Calculated properties

Within r2SCAN+rVV10, the reaction Si-O + HBr → Si-Br + H-O of one molecule with one Si-O bond in a-SiOₓ (x = 1.75, Si40O70 model) (at one 1.63 Å bond picked for a low transition state, with the attacked Si bonded to 3 O and 1 Si, and the leaving O to 2 Si at an angle of 129° to the bond, with the molecule beside it, before it reacts) (remark: the glass is a bond-switching model) is found to have a Bader charge on the attacked Si atom of 2.44 e, a Bader charge on the leaving O atom of -1.63 e, an AIM charge on the bromine atom from the reactant molecule of -0.11 e and a Bader charge on the transferred H atom of 0.14 e. Within r2SCAN+rVV10, the reaction Si-O + HBr → Si-Br + H-O of one molecule with one Si-O bond in methyl-terminated OSG (SiCOH) with Me/Si ≈ 0.33 (Si30C10O55H30 cell) (in the transition-state structure for one 1.62 Å bond of the attacked SiO4 unit, selected for a low-energy TS, the leaving O bridging 2 Si at an angle of 122°) (remark: the glass is a bond-switching model; the attacked bond doesn't fully break) is found to have a Bader charge on the attacked Si atom of 3.18 e, a Bader charge on the leaving O atom of -1.55 e, an AIM charge on the bromine atom from the reactant molecule of -0.63 e and a Bader charge on the transferred H atom of 0.61 e. Within r2SCAN+rVV10, the reaction Si-O + H2 → Si-H + H-O of one molecule with one Si-O bond in a-SiOₓ (x = 1.5, Si44O66 model) (reacted configuration for one typical 1.6 Å bond, starting first shell of attacked Si: 4 O, of departing O: 2 Si, starting angle at O 156°) (remark: the glass is a bond-switching model; the attacked bond doesn't fully break) is found to have a Bader charge on the attacked Si atom of 3.15 e, a Bader charge on the leaving O atom of -1.54 e, a Bader effective charge of the attacking H atom from the molecule of -0.66 e and a Bader charge on the transferred H atom of 0.69 e. Within r2SCAN+rVV10, the reaction Si-O + H2 → Si-H + H-O of one molecule with one Si-O bond in amorphous Si4O5N2 (at one 1.69 Å bond picked for a low transition state, with the attacked Si bonded to 3 N and 1 O, and the leaving O to 2 Si at an angle of 94° to the bond, in the product) (remark: a learned potential made the glass) is found to have a Bader charge on the attacked Si atom of 2.98 e, a Bader charge on the leaving O atom of -1.46 e, a Bader effective charge of the attacking H atom from the molecule of -0.68 e and a Bader charge on the transferred H atom of 0.65 e. The reaction Si-CH3 + HBr → Si-Br + CH4 of one molecule with one Si-CH3 bond in porous organosilicate glass (SiCOH) with two methyl groups to three Si (modelled as Si27C18O45H54) (at one 1.84 Å bond picked for a low product, with the attacked Si bonded to 3 O and 1 C, and the leaving C to 3 H and 1 Si at angles of 110°, 111° and 111° to the bond, before the molecule comes) was studied in r2SCAN+rVV10 (remark: the glass is a bond-switching model), where its Bader charge on the attacked Si atom equals 3.16 e and its Bader charge on the leaving C atom equals -0.74 e. The reaction Si-O + H2 → Si-H + H-O of one molecule with one Si-O bond in densified glassy SiO2 (post-reaction structure for one scissile bond (1.65 Å, chosen for a low TS), attacked Si center bound to 4 O, leaving-group O to 2 Si at 124° to the scissile bond) was studied in r2SCAN+rVV10 (remark: the glass is a bond-switching model), where its Bader charge on the attacked Si atom equals 3.12 e, its Bader charge on the leaving O atom equals -1.49 e, its Bader effective charge of the attacking H atom from the molecule equals -0.65 e and its Bader charge on the transferred H atom equals 0.67 e. Within r2SCAN+rVV10, the reaction Si-O + H2 → Si-H + H-O of one molecule with one Si-O bond in a-La2Si2O7 (product, typical Si–O bond of 1.61 Å, attacked Si: 4 O, leaving O: 1 Si, 2 La at 95°, 139° to the bond) (remark: a learned potential made the glass; other bonds change too; the attacked bond doesn't fully break) is found to have a Bader charge on the attacked Si atom of 3.14 e, a Bader charge on the leaving O atom of -1.46 e, a Bader effective charge of the attacking H atom from the molecule of -0.69 e and a Bader charge on the transferred H atom of 0.63 e. Within r2SCAN+rVV10, the reaction Si-O + NH3 → Si-NH2 + H-O of one molecule with one Si-O bond in amorphous HfSiO4 (at one 1.62 Å bond picked as typical, with the attacked Si bonded to 4 O, and the leaving O to 2 Si at an angle of 133° to the bond, in the product) (remark: a learned potential made the glass; other bonds change too; the search may have missed a lower form) is found to have a Bader charge on the attacked Si atom of 3.21 e, a Bader charge on the leaving O atom of -1.45 e, an AIM charge on the nitrogen atom from the reactant molecule of -1.68 e and a Bader charge on the transferred H atom of 0.66 e.